| crystal | symmetry | theory | result |
|---|---|---|---|
| Y6Co2Pt | No. 71 | r2SCAN meta-GGA | N(E_F) with SOC 0.80 per eV per atom; binding energy per atom relative to free atoms (SOC included) 4.65 eV/atom |
| TaFe4Ir | F-43m | r2SCAN meta-GGA | N(E_F) with SOC 1.03 per eV per atom; binding energy per atom relative to free atoms (SOC included) 5.55 eV/atom |
| CrPdPt6 | P4/mmm | r2SCAN meta-GGA | N(E_F) with SOC 1.26 per eV per atom |
| NbVIr2 | No. 123 | r2SCAN meta-GGA | N(E_F) with SOC 0.68 per eV per atom; binding energy per atom relative to free atoms (SOC included) 6.52 eV/atom |
| Pt3Zn3Ga | No. 166 | r2SCAN meta-GGA | N(E_F) with SOC 0.26 per eV per atom |
| Hf3Ni2IrGa3 | No. 189 | r2SCAN meta-GGA | N(E_F) with SOC 0.46 per eV per atom |
| CaRhSb | No. 62 | r2SCAN meta-GGA | N(E_F) with SOC 0.57 per eV per atom |
| Pt2AgSn | No. 123 | r2SCAN meta-GGA | N(E_F) with SOC 0.33 per eV per atom |
| LiCu3MnTe4 | No. 215 | r2SCAN meta-GGA | N(E_F) with SOC 0.46 per eV per atom |
| Ta6CoAl2 | No. 189 | r2SCAN meta-GGA | N(E_F) with SOC 0.49 per eV per atom; binding energy per atom relative to free atoms (SOC included) 6.54 eV/atom |
| Mg8AuZn2 | Immm | r2SCAN meta-GGA | N(E_F) with SOC 0.27 per eV per atom |
| MnPtAu6 | No. 12 | r2SCAN meta-GGA | N(E_F) with SOC 0.35 per eV per atom |
| Th2OsPt3Si4 | No. 115 | r2SCAN meta-GGA | N(E_F) with SOC 0.32 per eV per atom |
| CaPd4AuSn2 | No. 166 | r2SCAN meta-GGA | N(E_F) with SOC 0.36 per eV per atom |
| ScZrPt2 | No. 38 | r2SCAN meta-GGA | N(E_F) with SOC 0.54 per eV per atom; binding energy per atom relative to free atoms (SOC included) 6.20 eV/atom |
| CrPt2Cu | No. 47 | r2SCAN meta-GGA | N(E_F) with SOC 0.56 per eV per atom; binding energy per atom relative to free atoms (SOC included) 4.74 eV/atom |
| Ti4PdPt | No. 123 | r2SCAN meta-GGA | N(E_F) with SOC 0.54 per eV per atom |
| SrAu2Al4 | Pnma | r2SCAN meta-GGA | N(E_F) with SOC 0.29 per eV per atom |
| La2Y2CBi2 | No. 139 | r2SCAN+rVV10 | N(E_F) with SOC 0.75 per eV per atom |
| CsNaReS4 | No. 11 | r2SCAN+rVV10 | N(E_F) with SOC 0.43 per eV per atom |
| VNi15Sn4 | No. 123 | r2SCAN meta-GGA | N(E_F) with SOC 0.24 per eV per atom |
| Sc2Cu3Au | No. 99 | r2SCAN meta-GGA | N(E_F) with SOC 0.33 per eV per atom |
| Y2Al3Sn4 | No. 64 | r2SCAN meta-GGA | N(E_F) with SOC 0.33 per eV per atom |
| PdPtGe | No. 186 | r2SCAN meta-GGA | N(E_F) with SOC 0.32 per eV per atom |
| Rh2SnSb | No. 11 | r2SCAN meta-GGA | N(E_F) with SOC 0.18 per eV per atom |
| NiRh4Pt4 | No. 139 | r2SCAN meta-GGA | N(E_F) with SOC 1.16 per eV per atom; binding energy per atom relative to free atoms (SOC included) 5.16 eV/atom |
| Y5Sn3Ge | P63/mcm | r2SCAN meta-GGA | N(E_F) with SOC 0.49 per eV per atom |
| Ta2Nb5Co6 | No. 166 | r2SCAN meta-GGA | N(E_F) with SOC 0.90 per eV per atom; binding energy per atom relative to free atoms (SOC included) 5.84 eV/atom |
| Hf2V3Ni | R-3m | r2SCAN meta-GGA | N(E_F) with SOC 0.90 per eV per atom; binding energy per atom relative to free atoms (SOC included) 5.25 eV/atom |
| ordered AuTe1.5Se0.5 | No. 2 | r2SCAN+rVV10 | N(E_F) with SOC 0.45 per eV per atom |
| Ca2Rh2In3Sn | No. 8 | r2SCAN meta-GGA | N(E_F) with SOC 0.48 per eV per atom |
| Zr4WC5 | R-3m | r2SCAN meta-GGA | N(E_F) with SOC 0.24 per eV per atom; binding energy per atom relative to free atoms (SOC included) 7.58 eV/atom |